Simulation summary

1. monoclinic Ga$_{6}$P$_{3}$SbAs$_{2}$ (Cm): PBEsol+D3(BJ) mean atomic volume 22.0 Å³ per atom
2. trigonal Mg$_{2}$CdO$_{3}$ (P-3m1), external pressure of 2 GPa: GGA-PBEsol softest optical mode frequency at q = 0 (negative if unstable) 128.5 1/cm, isotropic average of the lattice thermal conductivity tensor at room temperature 10.16 W/mK, phonon thermal conductivity perpendicular to the c-axis at room temperature 11.28 W/mK, average lattice thermal conductivity of the isotopically pure crystal at room temperature 10.48 W/mK
3. tetragonal KAgH$_{3}$ (I4/mmm): HSE maximum phonon frequency at Γ (simulation cell) 1656 1/cm
4. monoclinic Ag$_{3}$Al$_{2}$GaSe$_{6}$ (C2): vdW-DF3-opt1 reciprocal of the direction-averaged inverse hole effective mass 0.148 m₀
5. Mg2AuRh (P4/mmm): DFT-LDA density of states N(E) averaged over approximately E$_{F}$ ± 0.2 eV 0.262 states/eV per atom
6. W3Mo5 (P4/mmm): r²SCAN softest optical mode frequency at q = 0 (negative if unstable) 73.53 1/cm
7. triclinic Cd$_{4}$Hg$_{2}$S$_{4}$TeSe (P1), +4.5% (001) biaxial strain, out-of-plane dimension fixed: PBEsol0 calculated direct band gap 1.473 eV
8. monoclinic Cd$_{3}$Ga$_{3}$Sb$_{3}$SeS$_{2}$ (Cm): BEEF-vdW E$_{form}$ -0.41 eV per atom